When La4IrAu2 (C2/m) is calculated with r2SCAN, the elastic stiffness C44 is 13.8 GPa, the elastic stiffness C55 is 10.5 GPa, the elastic stiffness C66 is 24.8 GPa, the elastic stiffness C15 is 6.3 GPa, the elastic stiffness C25 is 1.4 GPa and the elastic stiffness C35 is 3.8 GPa.
When Sr2Ca2Ni3C5 (No. 12) is calculated with r2SCAN, the elastic stiffness C44 is 32.9 GPa, the elastic stiffness C55 is 68.9 GPa, the elastic stiffness C66 is 14.1 GPa, the elastic stiffness C15 is -6.2 GPa, the elastic stiffness C25 is 0.6 GPa and the elastic stiffness C35 is -18.6 GPa.